Computed values

crystal & symmetry & case & method & remark & result \\
\hline
α-cristobalite SiO2(101) with 4.9 single silanols per nm² & - & surface O atom (bonded to H, and to C of the adsorbate; accepting an H bond from O, donating an H bond to O; 0.5 Å above the adsorbate-free surface's top heavy atom) beside reacted CF2 (turned into CHF2O (with OH from the slab, on Si)), coverage 0.61 per nm² & r2SCAN+rVV10 & other products may be lower & length of the O–H bond 0.98 Å; distance from surface O to the bonded C atom of the adsorbate 1.38 Å; H···acceptor distance of the hydrogen bond accepted from O 1.87 Å; H···O distance of the donated hydrogen bond 1.80 Å \\
glassy InGaZnO4 & - & In atom (bonded to 5 O at 2.02 to 2.63 Å), pristine structure from quench run 7 & HSE06 on r2SCAN geometries & such values missed their lab check, which had only other elements; a learned potential made the glass; the sign means little, as η is near 1 & quadrupole coupling constant C_Q of ¹¹⁵In 47 MHz \\
an O vacancy near the interface of Al2O3 on cation-terminated In0.5Ga0.5As(001) & - & 3.3 Å into the amorphous Al2O3 from interface 2, the lower cation-terminated (001) face of In0.5Ga0.5As against Al2O3, at a site bonded to 3 Al & TASK & one site in one model; a metastable level in HSE06; the same calculation in HSE06 missed its lab check & (+1/0) charge transition level above the VBM of In0.5Ga0.5As 0.37 eV \\
TiAl (titanium aluminide) & No. 123 & S in an interstitial position (S_{i}), p(S2) = 1 bar, compound formation neglected & r2SCAN & not checked against measurements; run without spin, though r2SCAN would give the crystal moments & log10 of the equilibrium concentration of dissolved S in atoms per host atom at 100 °C -3.6; log10 of the equilibrium concentration of dissolved S in atoms per host atom at 400 °C -4.5; log10 of the equilibrium concentration of dissolved S in atoms per host atom at 800 °C -4.8 \\
third transition state (TS3) on the pathway in which HF2⁻ attacks Si(OH)F2-OSi(OH)3 (a cluster representing SiO2) in water and cleaves its Si–O bond & - & 3 further explicit waters, etchant at 1 mol/L, associative path; at this point: H transfer & ωB97M-V/SMD//B3LYP-D4 & - & Si-O Wiberg bond order (bond to the leaving group) 0.41; central Si atomic charge (IAO) 1.96 e; partial charge on the leaving oxygen from intrinsic atomic orbital analysis -0.92 e \\
bare Ru(0001) & - & surface Ru atom (bonded to 9 Ru, and to S of the adsorbate; level with the adsorbate-free surface's top heavy atom; one of 2 alike) beside reacted HexSH (split into C6H13S (on Ru) and H (on Ru)), coverage 0.99 per nm² & r2SCAN ΔSCF on r2SCAN+rVV10 geometries & its lab check passed, but had no case like this; other products may be lower & Ru 3d5/2 core-level binding energy relative to E_F (calibrated against one experimental peak) 279.71 eV; Ru 3d5/2 BE shift from the substrate signal -0.29 eV; initial-state component of the Ru 3d5/2 binding energy shift with respect to the substrate line -0.26 eV; final-state (screening) contribution to the Ru 3d5/2 binding energy shift from the substrate line -0.03 eV \\
Co/1H-NbS2 monolayer with one upper-face S monovacancy (one Co atom, no substrate) & - & adsorption site on approach from below & rev-vdW-DF2 & the same calculation in r2SCAN+rVV10 missed its lab check & z − z_mid, with z_mid the mid-plane of the sheet -1.76 Å \\
Ir (iridium) & No. 225 & exchange of a solute W atom with a neighboring Ir vacancy, d = 2.72 Å, Δ(x, y, z) = (0, 0.5, 0.5) in fractional coordinates & RPBE + a wind-force scattering model & the same calculation in r2SCAN missed its lab check; its sign is often wrong in transition metals & electron-wind coefficient K = Z*_wind ρ for current along the jump (negative for a push along the electron flow) 165 uOhm cm \\